{"compound": "ordered Sn0.25Ge0.75S2", "space_group": "P-4", "method": "GW (G₀W₀@r2SCAN)", "theoretical minimum direct band gap [eV]": 3.764}
{"compound": "Li2ScGaTe4", "space_group": "I-4", "method": "DFT (PBEsol)", "cell volume per atom [Å3/atom]": 31}